First-principles data

FE Hf0.5Zr0.5O2(001) (Pca2_1) between Si-terminated CoSi2(001) plates with no voltage across them, 8 cation planes thick, ordered alloy, fluorite-type CoSi2 strained to fit the film, abrupt single-domain model, polarization counted from cubic fluorite, with 1/2 O added and 1/2 H added for each outermost cation at its top interface, at the top electrode
functional: PBEsol with a finer k-mesh on r2SCAN+rVV10 geometries
remark: the same calculation in r2SCAN+rVV10 missed its lab check; the electrode is strained by up to 5.1%; an electrode reconstructed; electrons in the film probably pin an interface's barrier; includes any change in the interface's bonding
change in the electron barrier on polarization switching (pointing away from the electrode minus toward it): 1.70 eV

Ni2Al3 (space group P-3m1, trigonal), N_i diffusion, direction of minimum diffusion coefficient: [001]
functional: RPBE + harmonic transition-state theory on rescaled r2SCAN geometries and vibrations
remark: not checked against measurements; the lowest interstitial has a host atom off its site, which may take a high barrier to reach; in the undisturbed crystal it would dissolve less, bind to vacancies more strongly and perhaps move faster; the barrier within one plane is at rougher settings; one hop wasn't confirmed by a DFT saddle, so a barrier may be higher; reaching this path from the most stable site may cost more
log10 of the diffusivity in m²/s (100 °C): -32.2
log10 of the diffusivity in m²/s (400 °C): -20.8
log10 of the diffusivity in m²/s (800 °C): -15.4
activation energy of diffusion (Arrhenius slope at 400 °C): 1.91 eV
log10 of the diffusion prefactor D0 in m²/s (400 °C): -6.5

polar orthorhombic hafnium oxide (space group Pca21, orthorhombic), La-H pair (La_Hf–H_i), charge +1, spin 1/2, about C1 symmetry, nucleus: O with 1 O at 2.07 Å, 2 Hf at 2.09 to 2.11 Å and 1 La at 2.30 Å, with the most spin
functional: HSE06
remark: a lower, rearranged state exists; the electron may be partly the host's own
isotropic ¹⁷O hyperfine coupling a: -60.3 MHz
axial ¹⁷O hyperfine coupling b (A∥ = a + 2b): -86.5 MHz
quadrupole coupling eQVzz/h of ¹⁷O: -8.87 MHz
field-gradient asymmetry η: 0.39
net spin on the atom (in its Voronoi cell): 0.523 electrons
net s spin on the atom (in its PAW sphere): 0.011 electrons

c-indium oxide, substitutional Bi on the In site (Bi_In), charge +1, spin 1/2, on the In site with 6 O at a mean 2.19 Å, about C2 symmetry, nucleus: In with 6 O at 2.12 to 2.26 Å, 3.42 Å from the atom with the most spin, mean of 2 alike
functional: r2SCAN on HSE06 geometries
net spin on the atom (in its Voronoi cell): 0.000 electrons

amorphous In-Ga-O with In:Ga = 1:1, O atom (bonded to 2 In and 1 Ga; 3.41 Å from the defect) at an O vacancy holding two H (charge 0; as two H on metals; the missing O was bonded to 3 In and 1 Ga; nearest metals In at 1.9 Å, In at 2.1 Å, Ga at 2.4 Å, In at 2.5 Å and In at 3.9 Å)
functional: LAK on r2SCAN geometries
remark: such values missed their lab check; a learned potential made the glass
quadrupole coupling C_Q of ¹⁷O: 3.15 MHz

bare buckled-dimer Si(100)-p(2×2) surface, band of the antisymmetric C-H stretch of CH3 bonded to N (the higher in wavenumber of 2 such; 9 modes per cell) at the reacting site after the step HfCp(NMe2)3 → Hf(C5H5)(NMe2)2* + NMe2*, slab model with a cell area of 1.2 nm²
functional: r2SCAN+rVV10
remark: the product may have lower forms
mean length of the stretching bonds: 1.094 Å
Cartesian force constant between the bond's two atoms (along the bond): 29.1 eV/Å²

aluminum nitride, B-Zr pair (B_Al–Zr_Al), charge -1, spin 1, about Cs symmetry, nucleus: N with 4 Al at 1.87 to 1.91 Å, 3.74 Å from the atom with the most spin, mean of 2 alike
functional: r2SCAN on HSE06 geometries
remark: sensitive to the k-mesh; in a test radical the isotropic part was over 25% off the all-electron value
isotropic ¹⁴N hyperfine coupling a: 12.0 MHz
axial ¹⁴N hyperfine coupling b (A∥ = a + 2b): 0.81 MHz

hydrogen-passivated silicon (111) surface, reaction Cl(g) + H* → HCl(g) (abstraction by a radical) at a surface Si atom, computational cell spanning 1.15 nm^2
functional: rev-vdW-DF2//r2SCAN+rVV10
remark: not checked against measurements; other bonds change too; the surface has already gained unpaired spins
adsorption energy before reaction (negative if bound): -1.64 eV

4H-SiC (space group P63mc), Al on Si's site next to interstitial F, 4H polytype, charge 0, on the Si site with 4 C at 1.88 to 1.89 Å, atom: C with 1 F at 1.46 Å and 3 Si at 1.86 to 1.88 Å, 1.5 Å from the defect
functional: r²SCAN
Bader charge of C (ground state): -1.52 e
change in the Bader charge of C (from the perfect crystal): 1.21 e

SiHCl3 on Si-terminated NiSi2(111) with 8.7 Cl atoms per nm² preadsorbed, periodic surface cell of 1.15 square nanometres
functional: optB88-vdW//rev-vdW-DF2
remark: the same calculation in rev-vdW-DF2 missed its lab check on clean surfaces; the surface itself rearranges
adsorption energy (negative if bound): -0.47 eV
change in adsorption energy from the clean surface (positive if weaker): 0.03 eV

germanium, Sb-Si pair (Sb_Ge–Si_Ge), at the measured lattice, charge +1, C3v symmetry, local vibrational mode: the 2nd highest of 2, mainly a stretch of Sb-Si
functional: HSE06
harmonic wavenumber (64-site cell, one k-point): 366 cm-1

SiH3N(CH3)2(a) → SiH2N(CH3)2(a) + H(a) on Si-terminated TaSi2(10-12) predosed to a coverage of 7.9 Cl atoms/nm², periodic surface cell of 1.53 square nanometres
functional: harmonic transition-state theory on rev-vdW-DF2
remark: this method missed its lab check on clean surfaces' barriers; the layer has a lower arrangement that the search missed; the surface itself rearranges; the layer rearranges into a higher form than its reference, and a lower one may exist; may include a further rebuilding of the surface; any barrier to entering the layer is left out; may be too fast, as any rise to the separated fragments isn't counted
log10 of the reaction probability per collision from the gas (300 °C, if the layer doesn't block it): -2.0

amorphous In-Ga-O with In:Ga = 2:1, O atom (neighbours Ga at 2.07 Å (which has 5 O), In at 2.15 Å (6 O), In at 2.23 Å (5 O), In at 2.30 Å (6 O)), no defects, quench #5, broadening = 1 eV, energy calibrated to expt. ZnO peak
functional: r2SCAN with half a core hole
remark: not checked against measurements; a learned potential made the glass
peak cross-section of the O K-edge absorption (1st of 2 peaks): 1.45 Mb
peak cross-section of the O K-edge absorption (2nd of 2 peaks): 0.72 Mb

amorphous Ga-Zn-O with Ga:Zn = 1:1, O atom (bonded to 1 Ga and 2 Zn; 3.97 Å from the defect) at an O vacancy holding two H (charge 0; as two H on metals; the missing O was bonded to 1 Ga and 2 Zn; nearest metals Ga at 1.8 Å, Zn at 2.0 Å, Zn at 2.1 Å, Zn at 2.8 Å and Zn at 3.7 Å)
functional: r²SCAN
remark: not checked against measurements; a learned potential made the glass; with the core hole its sign may differ
initial-state O 1s binding-energy shift (relative to its element's mean in the defect-free film): -0.06 eV
initial-state O 1s binding-energy shift (relative to the same atom without the defect): -0.12 eV

HfZrO4 (space group Pc), C on O's site next to Ti on Hf's site, polar orthorhombic phase, Hf and Zr in alternate (001) planes, charge -1, spin 1/2, on the O site with 2 Hf and 1 Zr at a mean 2.11 Å, about C1 symmetry, nucleus: O with 1 Hf at 2.02 Å, 1 Ti at 2.09 Å and 1 Zr at 2.14 Å, 2.67 Å from the atom with the most spin
functional: r2SCAN on HSE06 geometries
remark: this charge is never the stable one
quadrupole coupling eQVzz/h of ¹⁷O: 1.56 MHz
net spin on the atom (in its Voronoi cell): 0.042 electrons

nitrogen vacancy near the SiO2/GaN(1-100) interface, d = 1.7 Å from interface 1 into GaN, NN: 4 Ga
functional: r²SCAN
remark: one site in one model; the defect moves or rebonds away from this site; its rebonding leaves an atom further out short of a bond; the same calculation in HSE06 missed its lab check
effective correlation energy U (charge +1): 3.58 eV

bare Ir(111), C atom (in CO; bonded to O, and to 3 Ir of the surface) of the adsorbed product of the step CCTBA → CO* + C11H10Co2O5* (CCTBA dissociates at its Co-C bond), coverage 0.98 per nm²
functional: r2SCAN on r2SCAN+rVV10 geometries
remark: the product may have lower forms
Bader charge of C (ground state): 0.72 e
Bader charge of C (with the core hole, counting its charge): -0.01 e
adsorbate's gain of Bader electrons with the core hole (which overstates the charge transfer): 1.20

bare (0001)-oriented β-Si3N4 surface, C atom (bonded to H and 2 C; C-C 1.36 to 1.48 Å; one of 4 alike) of adsorbed MgCp2 (with a ligand detached from its metal), coverage 0.67 × 10¹⁴ cm⁻²
functional: r2SCAN+rVV10
remark: the surface is metastable, as it has a lower form; partly dissociated, with a bond stretched by over 18%; at best metastable, as a reacted form is lower
bond length C-H: 1.08 Å
height above the adsorbate-free surface's top heavy atom: 2.4 Å

gaseous FeCl2(CO)4, name: tetracarbonyldichloroiron
functional: G0W0@ωB97X-D3(BJ)//ωB97X-D3(BJ)
remark: not checked against measurements
binding energy of occupied level 7 (counted from the highest, with levels of like energy grouped): 15.9 eV
binding energy of occupied level 8 (counted from the highest, with levels of like energy grouped): 16.1 eV
binding energy of occupied level 9 (counted from the highest, with levels of like energy grouped): 17.5 eV
binding energy of occupied level 10 (counted from the highest, with levels of like energy grouped): 17.8 eV
binding energy of occupied level 11 (counted from the highest, with levels of like energy grouped): 18.2 eV
binding energy of occupied level 12 (counted from the highest, with levels of like energy grouped): 20.3 eV

reaction Ti(C6H6)* → Ti* + C6H6* on Si/Ti-terminated C54-TiSi2(131) (axes a < b < c)
functional: harmonic transition-state theory on rev-vdW-DF2
remark: this method missed its lab check on barriers; a much lower path may exist; only an estimate, as no saddle converged
log10 of the forward rate constant in s⁻¹ (200 °C): -4.6
log10 of the forward rate constant in s⁻¹ (300 °C): -1.4
log10 of the forward rate constant in s⁻¹ (400 °C): 0.8
log10 of the backward rate constant in s⁻¹ (300 °C, per site at unit coverages): 7.4

amorphous In-Ga-Zn oxide (In:Ga:Zn = 1:2:1), O atom (bonded to 1 In and 2 Ga; 2.69 Å from the defect) at an O vacancy (charge +2; the missing O was bonded to 1 In, 1 Ga and 2 Zn; nearest metals Ga at 2.5 Å, In at 2.6 Å, Zn at 2.6 Å, Zn at 3.4 Å and Ga at 3.5 Å)
functional: r²SCAN
remark: not checked against measurements; a learned potential made the glass; without the cell's charged background, about 0.2 eV higher per unit of positive charge; with the core hole its sign may differ
initial-state O 1s binding-energy shift (relative to its element's mean in the defect-free film): 0.26 eV
initial-state O 1s binding-energy shift (relative to the same atom without the defect): 0.22 eV

wurtzite GaN with Lu on 33.3% of the cation sites, (0001) film at +1% biaxial strain, one quasi-random Ga32Lu16N48 cell, lowest unconstrained path found for polarization reversal in 48 formula units
functional: r2SCAN+rVV10
volume per cation site (at the transition state): 26.26 Å³
c/a ratio (at the transition state): 1.555
calculated band gap (at the transition state): 2.00 eV

gaseous V(C11H16N)2 (C11H16N has SMILES CN1CCC(c2ccc[cH-]2)CC1), from the crystal with space group P-1, 2 formula units per primitive cell
functional: rev-vdW-DF2
dipole moment: 0.73 D
mean V-C bond length: 2.262 Å

sapphire (alumina), substitutional Tc on the Al site (Tc_Al), charge 0, spin 1, about C1 symmetry, nucleus: Tc with 6 O at 2.00 to 2.06 Å, part of the defect and with the most spin
functional: PBEsol on HSE06 geometries
remark: transition-metal guests' couplings missed their lab check; the orbital term is left out, and may be large
isotropic ⁹⁹Tc hyperfine coupling a: -237 MHz
axial ⁹⁹Tc hyperfine coupling b (A∥ = a + 2b): 71.7 MHz

gallium nitride, B-vacancy pair (B_Ga–v_N), net magnetization 1 μB (q = +2), 0 μB (q = +1), metastable geometry for q = +1
functional: HSE06
remark: one charge is never the lowest (negative U); such barriers missed their lab check, and real ones can be far lower
classical capture barrier from the configuration-coordinate curves (electron capture at charge +2): 0.64 eV
Marcus capture barrier (electron capture at charge +2): 0.61 eV
classical capture barrier from the configuration-coordinate curves (hole capture at charge +1): 0.02 eV
Marcus capture barrier (hole capture at charge +1): 0.02 eV

a single Pt adatom on Mo(100)
functional: transition-state theory on r2SCAN+rVV10 with PBEsol's prefactor
remark: this method missed its lab check on barriers; the slab's magnetism may be an artefact
rate per path of hopping in the second easiest direction (25 °C): 4.7e-07 s⁻¹
rate per path of hopping in the second easiest direction (100 °C): 0.0026 s⁻¹
rate per path of hopping in the second easiest direction (250 °C): 50 s⁻¹
rate per path of hopping in the second easiest direction (400 °C): 12000 s⁻¹

zinc blende boron nitride, Mg-H pair (Mg_B–H_i), charge +1, spin 1/2, about Cs symmetry, nucleus: Mg with 4 N at 1.83 to 1.86 Å, part of the defect, 1.86 Å from the atom with the most spin
functional: PBEsol on HSE06 geometries
remark: probably depends on the cell's size
quadrupole coupling eQVzz/h of ²⁵Mg: -10.3 MHz
net spin on the atom (in its Voronoi cell): 0.017 electrons

OH-terminated amorphous SiO2 (4.1 OH nm⁻²), band of the antisymmetric Si-C stretch of CH3 bonded to Si (mixed with the rock of CH3 bonded to Si; skeletal bend at Si bonded to two C, N and O; one mode per cell) at the reacting site after the step O-H* + SiMe3(NEt2) → O-SiMe2(NEt2)* + CH4, slab model with a cell area of 1.5 nm²
functional: r2SCAN+rVV10
remark: one small patch, and a learned potential made the glass; the product may have lower forms
mean length of the stretching bonds: 1.855 Å
Cartesian force constant between the bond's two atoms (along the bond): 15.6 eV/Å²
share of the named motion in the band: 52 %

amorphous indium gallium zinc oxide with an atomic ratio of In:Ga:Zn = 1:4:1, Ga atom (neighbours O at 1.81, 1.86 and 1.87 Å; H at 1.63 Å; nearest metal Ga at 2.95 Å; 1.63 Å from the defect) at an O vacancy holding one H (charge +1; as H on metal; the missing O was bonded to 3 Ga and 1 Zn; nearest metals Ga at 1.8 Å, Ga at 2.0 Å, Ga at 2.4 Å, Zn at 2.6 Å and Ga at 3.6 Å)
functional: LAK on r2SCAN geometries
remark: such values missed their lab check; a learned potential made the glass
quadrupole coupling C_Q of ⁷¹Ga: -18.3 MHz
field-gradient asymmetry η: 0.66

Rh(acac)(cod) adsorbed on Rh(211), acac: acetylacetonate, cod: 1,5-cyclooctadiene
functional: r2SCAN+rVV10//rev-vdW-DF2
remark: the same calculation in rev-vdW-DF2 missed its lab check on binding energies; the slab's lower magnetic state isn't used
harmonic free energy of adsorption at 10 Pa (200 °C): -2.86 eV
harmonic free energy of adsorption at 10 Pa (300 °C): -2.55 eV
harmonic free energy of adsorption at 10 Pa (400 °C): -2.24 eV

monoclinic gallium oxide, F-Fe pair (F_O–Fe_Ga), charge +1, spin 5/2, on the O site with 3 Ga at a mean 1.91 Å and the Ga site with 6 O at a mean 2.00 Å, about C1 symmetry, nucleus: O with 2 Ga at 1.84 to 1.96 Å and 1 Fe at 1.93 Å, 1.93 Å from the atom with the most spin
functional: PBEsol on HSE06 geometries
isotropic ¹⁷O hyperfine coupling a: -13.6 MHz
axial ¹⁷O hyperfine coupling b (A∥ = a + 2b): -2.03 MHz
quadrupole coupling eQVzz/h of ¹⁷O: 4.03 MHz
net spin on the atom (in its Voronoi cell): 0.193 electrons

zinc-blende InP (space group F-43m), Be on In's site next to N on P's site, charge +2, Cs symmetry, local vibrational mode: the 3rd highest of 9 found about its light atoms, an asymmetric P-Be-P stretch
functional: HSE06 at r2SCAN's lattice
harmonic wavenumber (64-site cell, one k-point): 590 cm-1